First-principles data

LDA on r2SCAN+rVV10 geometries predicts that the 5-cation-layer free-standing (110) slab of α-PbO$_2$-structured SnO$_2$ (Pbcn) (indexing cell: 4.7 × 5.7 × 5.2 Å, adsorbates: none) (remark: not checked against measurements) has a surface energy σ (mean of both faces) of 1.53 J m-2, an energy difference ΔE relative to the bulk tetragonal rutile (P42/mnm) phase of 408.2 meV per cation, an energy of the parent bulk crystal relative to bulk rutile (P42/mnm) of 36.8 meV per cation and a size of the vacuum-level shift from one face to the other of 0.00 eV.

LDA on r2SCAN+rVV10 geometries predicts that a substrate-free ZrO$_2$ film 5 cation layers thick, cut parallel to the ($\bar{1}$11) plane of the monoclinic P21/c crystal (adsorbate density 4 H$_2$O/44 Å² on each face) (remark: the same calculation in r2SCAN+rVV10 missed its lab check) has a surface energy σ (mean of both faces, relative to the crystal and free H2O at 0 K) of -0.80 J m-2 and an adsorption energy per H$_2$O relative to the bare film (negative if favorable) of -1.452 eV.

PBEsol on r2SCAN+rVV10 geometries gives a substrate-free HfO$_2$ film 12 cation layers thick, cut parallel to the (001) plane of the monoclinic P21/c crystal (adsorbate-free) (remark: not checked against measurements) a surface energy σ (mean of both faces) of 1.70 J m-2, an energy with respect to the bulk monoclinic (P21/c) phase of 233.4 meV per cation and a size of the vacuum-level shift from one face to the other of 0.00 eV.

RPBE on rescaled PBEsol geometries predicts that the (112) surface of NiSi2 (fluorite structure, unreconstructed, terrace ending in a whole Si-Ni-Si layer, vicinal to (111), lowest-energy edge termination in PBEsol at midway chemical potentials, whose least coordinated atom is Si with 5 neighbours, stoichiometric) (remark: not checked against measurements) has a surface energy σ of 1.12 J m-2.

PBEsol on r2SCAN+rVV10 geometries predicts that a β-Ga$_2$O$_3$(100) slab in vacuum (6 cation layers, bulk space group C2/m) (indexed on a 12.2 × 3.0 × 5.8 Å cell, 2×1 cell, with 1 × (O replaced by 2 Cl) on each face per 35 Å² cell) (remark: not checked against measurements) has a surface energy σ (mean of both faces, relative to the crystal and free HCl and H2O at 0 K) of 0.39 J m-2, an energy relative to the bulk β (C2/m) phase and free HCl and H2O at 0 K of 70.8 meV per cation, an E(products) − E(reactants) per O replaced by 2 Cl when the clean slab reacts with HCl and liberates H$_2$O of -0.452 eV and a size of the vacuum-level shift from one face to the other of 0.00 eV.

RPBE//rev-vdW-DF2 predicts that the Mo$_3$Si (210) surface (Pm$\bar{3}$n) (outer planes as cut: Si/Mo/Mo4Si/Mo at depths of 0.0/0.5/1.1/1.6 Å) (remark: not checked against measurements) has a surface energy σ (at mid-range chemical potentials) of 2.31 J m-2.

r2SCAN on r2SCAN+rVV10 geometries gives a Pca2_1 Hf$_{0.5}$Zr$_{0.5}$O$_2$ (010) slab in vacuum (6 cation layers) (c-axis polarization, alternating hafnium and zirconium planes, H$_2$O uptake of 2 per 27 Å² per side) (remark: the same calculation in r2SCAN+rVV10 missed its lab check) a surface energy σ (mean of both faces, relative to the crystal and free H2O at 0 K) of -0.14 J m-2 and an adsorption energy per H$_2$O relative to the bare film (negative if favorable) of -1.739 eV.

one-shot HSE06 on r2SCAN+rVV10 orbitals and geometries gives a free-standing (100) film of 6 cation layers cut from cubic (fluorite, Fm-3m) CeO2 (with 1 H2O taken up on each face per 29 Å² cell) (remark: the same calculation in r2SCAN+rVV10 missed its lab check) a surface energy σ (mean of both faces, relative to the crystal and free H2O at 0 K) of 0.73 J m-2 and an adsorption energy per H$_2$O relative to the bare film (negative if favorable) of -1.424 eV.

RPBE//rev-vdW-DF2 gives the (103) surface of Pt2Si (I4/mmm) (outer planes as cut: Si/Pt/Pt/Si at depths of 0.0/0.4/1.3/1.8 Å, axes: 4.0 × 4.0 × 6.0 Å) (remark: not checked against measurements) a surface energy σ (at mid-range chemical potentials) of 1.46 J m-2.

optB88-vdW//rev-vdW-DF2 gives the WAl$_5$ (10$\bar{1}$1) surface (P6$_3$22) (outer planes as cut: Al/Al/Al/W at depths of 0.0/0.3/0.7/1.0 Å) (remark: not checked against measurements; the surface reconstructs far from this termination) a surface energy σ (at mid-range chemical potentials) of 1.59 J m-2.

r2SCAN on r2SCAN+rVV10 geometries gives a free-standing (100) film of 6 cation layers cut from anatase (I41/amd) TiO2 (bare) (remark: not checked against measurements) a surface energy σ (mean of both faces) of 0.76 J m-2 and a size of the vacuum-level shift from one face to the other of 0.00 eV.

one-shot HSE06 on r2SCAN+rVV10 orbitals and geometries gives an unsupported ultrathin film of rutile-phase GeO$_2$ (P42/mnm) consisting of 6 cation planes parallel to (101) (adsorbate-free) (remark: not checked against measurements) a surface energy σ (mean of both faces) of 1.60 J m-2 and an energy difference ΔE relative to the bulk tetragonal rutile (P42/mnm) phase of 386.0 meV per cation.

one-shot HSE06 on r2SCAN+rVV10 orbitals and geometries gives free-standing α-Al$_2$O$_3$ in the corundum structure (R$\bar{3}$c, (01$\bar{1}$2) slab, thickness = 8 cation layers) (Miller indices referred to a 4.8 × 4.8 × 13.0 Å cell, under +2% biaxial strain, clean surfaces) (remark: not checked against measurements) a surface energy σ (mean of both faces, relative to the equally strained crystal) of 1.76 J m-2, an energy relative to the bulk α (corundum, R-3c) phase without strain of 369.1 meV per cation and an energy of the equally strained crystal that it was cut from relative to the bulk α (corundum, R-3c) phase without strain of 21.7 meV per cation.

r2SCAN+rVV10//rev-vdW-DF2 gives the (201) surface of PtSi (Pnma) (outer planes as cut: Si/Pt/PtSi/PtSi at depths of 0.0/0.3/0.6/1.7 Å, axes: 5.7 × 3.6 × 6.0 Å) (remark: not checked against measurements) a surface energy σ of 2.05 J m-2.

rev-vdW-DF2 predicts that the (210) surface of RuSi (Pm-3m) (outer planes as cut: Ru/Si/Ru/Si at depths of 0.0/0.7/1.3/2.0 Å) (remark: not checked against measurements) has a surface energy σ (at mid-range chemical potentials) of 2.51 J m-2, a surface energy σ (Si-poor limit) of 2.40 J m-2 and a surface energy σ (Si-rich limit) of 2.63 J m-2.

LDA on rescaled PBEsol geometries gives the Ru (2$\bar{1}$$\bar{1}$0) surface (P6$_3$/mmc) (vicinal surface without reconstruction, (10$\bar{1}$0) terraces ending in two closely spaced planes, edge termination most favoured by PBEsol, whose most undercoordinated atom is 7-coordinate Ru) (remark: not checked against measurements) a surface energy σ of 4.07 J m-2.

LDA on rescaled PBEsol geometries predicts that the (7 -1 1) surface of Rh (Fm-3m) (unreconstructed, vicinal to (100)) (remark: not checked against measurements) has a surface energy σ of 3.14 J m-2.

r2SCAN+rVV10 on rescaled PBEsol geometries predicts that the (5 4 $\bar{1}$) face of W (Im$\bar{3}$m) (non-reconstructed, misoriented from the (110) plane) (remark: not checked against measurements) has a surface energy σ of 4.08 J m-2.

optB88-vdW//rev-vdW-DF2 predicts that the NbSi$_2$ (11$\bar{2}$0) surface (P6$_4$22) (outer planes as cut: NbSi2/Nb2Si2/Si2/NbSi2 at depths of 0.0/1.2/1.3/2.4 Å) (remark: not checked against measurements) has a surface energy σ of 2.19 J m-2.

RPBE on rescaled PBEsol geometries gives the Pb (111) surface (Fm$\bar{3}$m) (non-reconstructed) (remark: not checked against measurements) a surface energy σ of 0.21 J m-2. As measured, Pb (Fm-3m) has a mean surface energy of 0.61 J/m².

HSE06 on r2SCAN+rVV10 geometries predicts that a free-standing (110) film of 3 cation layers cut from zinc blende (F-43m) GaN (indexing cell: 4.5 × 4.5 × 4.5 Å, adsorbates: none) (remark: not checked against measurements) has a surface energy σ (mean of both faces) of 2.01 J m-2, a ΔE vs. bulk WZ (P63mc) of 1216.6 meV per cation, an energy of the crystal that it was cut from relative to the bulk wurtzite (P63mc) phase of 18.1 meV per cation and a size of the vacuum-level shift from one face to the other of 0.00 eV.

optB88-vdW//rev-vdW-DF2 predicts that the IrSi (110) surface (Pnma) (outer planes as cut: Si/Ir2/Si/Si at depths of 0.0/0.5/1.0/1.4 Å, axes: 5.6 × 3.3 × 6.3 Å) (remark: not checked against measurements) has a surface energy σ of 2.14 J m-2.

rev-vdW-DF2 predicts that the RhSi (201) surface (Pnma) (outer planes as cut: Si/Rh/RhSi/RhSi at depths of 0.0/0.3/0.6/1.6 Å, axes: 5.6 × 3.1 × 6.4 Å) (remark: not checked against measurements) has a surface energy σ of 2.54 J m-2.

rev-vdW-DF2 gives the ScSi (021) surface (Cmcm) (outer planes as cut: Sc/Sc/Si/Si at depths of 0.0/0.2/1.3/1.8 Å, axes: 4.0 × 9.9 × 3.7 Å) (remark: not checked against measurements) a surface energy σ (at mid-range chemical potentials) of 2.04 J m-2, a surface energy σ (Si-poor limit) of 1.68 J m-2 and a surface energy σ (Si-rich limit) of 2.40 J m-2.

RPBE//rev-vdW-DF2 gives the Rh$_2$Si (102) surface (Pnma) (outer planes as cut: Si/Rh/Rh/Rh at depths of 0.0/0.2/0.7/1.1 Å, axes: 5.5 × 3.9 × 7.4 Å) (remark: not checked against measurements) a surface energy σ (at mid-range chemical potentials) of 2.17 J m-2.

optB88-vdW//rev-vdW-DF2 predicts that the PtAl$_2$ (221) surface (Fm$\bar{3}$m) (outer planes as cut: Pt/Al2/Pt/Al2 at depths of 0.0/0.5/1.0/1.5 Å) (remark: not checked against measurements) has a surface energy σ (at mid-range chemical potentials) of 1.63 J m-2.

r2SCAN on r2SCAN+rVV10 geometries gives a freestanding (10$\bar{1}$0)-oriented film of wurtzite AlN (P63mc, 6 cation layers thick) (cell: 2×1, cell area: 31 Å², H$_2$O uptake: 4 per face per cell) (remark: the same calculation in r2SCAN+rVV10 missed its lab check) a surface energy σ (mean of both faces, relative to the crystal and free H2O at 0 K) of -2.62 J m-2 and an adsorption energy per H$_2$O relative to the bare film (negative if favorable) of -2.435 eV.

rev-vdW-DF2 gives the TiSi (101) surface (Pnma) (outer planes as cut: Si/TiSi/Ti/Ti at depths of 0.0/0.4/1.4/1.8 Å, axes: 6.5 × 3.6 × 5.0 Å) (remark: not checked against measurements) a surface energy σ of 2.57 J m-2.